Simulation summary

| crystal | symmetry | theory | result | experiment |
|---|---|---|---|---|
| CeNiC2 | Amm2, No. 38 | DFT-r2SCAN | formation enthalpy -0.34 eV per atom | - |
| Ag3P11 | Cm, No. 8 | DFT-r2SCAN | density ρ 3.84 g/cm³; E_hull (compound itself excluded from the hull) -6 meV atom⁻¹; cohesive energy (E_coh) 3.33 eV per atom | density 3.88 g/cm³ (monoclinic, X-ray density, X-ray diffraction) |
| MnZnGe | P4/nmm, No. 129 | PBEsol+DMFT at 600 K with a fixed double counting | magnetic-ion contribution to the states at the poorer edge of the DMFT gap (0 if there is no gap or a wide band sets it) 0.00 %; mean persistent Mn moment (DMFT) 2.59 μ_B | - |
| SrAl4O7 (001) surface | C2/c, No. 15 | DFT-r2SCAN | surface energy γ 1.47 J m-2 | - |